First-principles data

formula & space group & case & method & result \\
\hline
LiZrSe2 & P-3m1 & - & optB88-vdW & average DOS within approximately ±0.2 eV of the Fermi level 0.423 states/eV per atom; average Fermi velocity 4.981 10⁵ m/s \\
In$_{3}$Ru$_{2}$Ta$_{3}$ & P$\bar{6}$2m, No. 189 & - & SCAN+rVV10 & average DOS within approximately ±0.2 eV of the Fermi level 0.387 states/eV per atom \\
Mo$_{4}$NbTi & F$\bar{4}$3m, No. 216 & - & MS1 & average DOS within approximately ±0.2 eV of the Fermi level 0.727 states/eV per atom \\
Bi$_{2}$ZnCuY$_{2}$O$_{2}$ & P$\bar{4}$m2, No. 115 & - & hybrid DFT (HSE06) & average DOS within approximately ±0.2 eV of the Fermi level 0.116 states/eV per atom \\
TaWRu & Amm2 & - & SG4 & average DOS within approximately ±0.2 eV of the Fermi level 0.820 states/eV per atom \\
InGa$_{4}$AsBi$_{4}$ & R3m, No. 160 & with the lattice vectors of InGa$_{4}$AsSb$_{4}$ & DFT (r2SCAN) & average DOS within approximately ±0.2 eV of the Fermi level 0.081 states/eV per atom \\
Zn$_{2}$AuYGe & I4mm, No. 107 & - & vdW-DF-C09 & average DOS within approximately ±0.2 eV of the Fermi level 0.290 states/eV per atom \\
MoNiMn$_{2}$O$_{6}$ & R3, No. 146 & - & DFT (PBEsol) & average DOS within approximately ±0.2 eV of the Fermi level 0.582 states/eV per atom; largest local spin magnetic moment μ$_{spin}$ 3.208 Bohr magnetons \\